PBEsol with a finer k-mesh on r2SCAN+rVV10 geometries run on short-circuited Ru(0001)/Pca2_1-Hf₀.₅Zr₀.₅O₂(111)/Ru(0001) heterostructure, 6 cation planes thick, ordered alloy, hcp Ru strained to fit the film, abrupt single-domain model, polarization counted from cubic fluorite, polarized from bottom to top, with one added H atom just above cation plane 4 from the bottom (by its place in the cubic fluorite), one per 45 Å², neutral cell (remark: not checked against measurements) finished: formation energy of the added H (relative to H2 at 0 K, uncorrected) = 0.58 eV